DFT results

CoOF (#31) by r2SCAN+U -> largest altermagnetic splitting 0.27 eV, mean altermagnetic splitting 0.063 eV, lead of the best altermagnetic order over the best other 17.6 meV per magnetic atom